{"compound": "Au6BaSb4", "space_group": "P-6, #174", "system": "121Sb Mössbauer resonance", "method": "r2SCAN", "mean isomer shift against InSb [mm/s]": -1.95}
{"compound": "La4Sb2O", "space_group": "P21/m, #11", "system": "121Sb Mössbauer resonance", "method": "r2SCAN+rVV10", "mean isomer shift against InSb [mm/s]": 1.31}
{"compound": "Mg3AlSb3", "space_group": "Pnma", "system": "121Sb Mössbauer spectrum", "method": "r2SCAN", "mean isomer shift against InSb [mm/s]": 0.94}
{"compound": "BaSn3Sb2", "space_group": "C2/m", "system": "121Sb Mössbauer spectrum", "method": "r2SCAN+rVV10", "mean isomer shift against InSb [mm/s]": -0.53}
{"compound": "La4Sb3As", "space_group": "Cmmm, #65", "system": "121Sb Mössbauer resonance", "method": "r2SCAN+rVV10", "mean isomer shift against InSb [mm/s]": 1.03}
{"compound": "AuFeSb4", "space_group": "P21/c, #14", "system": "121Sb Mössbauer resonance", "method": "r2SCAN", "mean isomer shift against InSb [mm/s]": -1.06}
{"compound": "Sb2TeS2", "space_group": "C2/m, #12", "system": "121Sb Mössbauer resonance", "method": "r2SCAN+rVV10", "mean isomer shift against InSb [mm/s]": -5.13}
{"compound": "Sb4O7", "space_group": "P-1", "system": "121Sb Mössbauer spectrum", "method": "r2SCAN", "mean isomer shift against InSb [mm/s]": -1.79}
{"compound": "Fe2Sb3Se", "space_group": "Pm, #6", "system": "121Sb Mössbauer resonance", "method": "r2SCAN", "mean isomer shift against InSb [mm/s]": -0.57}
{"compound": "SnK2RbSb3", "space_group": "Cm, #8", "system": "121Sb Mössbauer resonance", "method": "r2SCAN+rVV10", "mean isomer shift against InSb [mm/s]": -0.44}
{"compound": "CuFe3Sb12", "space_group": "R-3, #148", "system": "121Sb Mössbauer resonance", "method": "r2SCAN", "mean isomer shift against InSb [mm/s]": -0.88}
{"compound": "NiYSb2", "space_group": "P4/nmm, #129", "system": "121Sb Mössbauer resonance", "method": "r2SCAN", "mean isomer shift against InSb [mm/s]": 0.19}